amorphous WO3 with 4.1 × 10¹⁴ OH/cm² (model of W native oxide), MoO2Cl2 adsorbed on a full inhibitor layer of (dimethylamino)trimethylsilane (bound by SiMe3(NMe2) + H* → SiC3H9* + C2H7N; 2.7 per nm²), 1.46 nm² cell by r2SCAN+rVV10 (remark: one patch of a glass that a learned potential made) → shortest distance from the molecule's Mo to an inhibitor's H 3.17 Å, height of the precursor's Mo above the undisturbed layer's top heavy atom 0.6 Å, net Bader charge of the adsorbed molecule -0.01 e
bare Mo(110), bis(tert-butylimido)bis(dimethylamido)molybdenum adsorbed on a full inhibitor layer of trimethoxy(propyl)silane (bound by Si(nPr)(OMe)3 → SiC5H13O2* + CH2O* + ½ H2; 2.0 per nm²), 1.54 nm² cell by r2SCAN+rVV10 → shortest distance from the molecule's Mo to an inhibitor's H 3.13 Å, height of the precursor's Mo above the undisturbed layer's top heavy atom 2.3 Å, net Bader charge of the adsorbed molecule 0.01 e
dimerized Si(100)-(2×1) surface saturated with one H atom per dimer atom, MoO2Cl2 adsorbed on a full inhibitor layer of butylphosphonic acid (bound by BuPO3H2 + H* → PC4H10O3* + H2; 5.1 per nm²), 1.18 nm² cell by r2SCAN+rVV10 → shortest distance from the molecule's Mo to an inhibitor's H 3.12 Å, height of the precursor's Mo above the undisturbed layer's top heavy atom 1.7 Å